Computed values

TlRbSe₅ (space group No. 8) by r2SCAN+rVV10 -> mean Bader basin volume V_Bader of Rb 26.2 Å3, mean Bader basin volume V_Bader of Tl 31.4 Å3, mean Bader basin volume V_Bader of Se 29.0 Å3
RuGaFeO₆ (space group No. 163) by r2SCAN+U -> net magnetic moment μ 0.33 μB per atom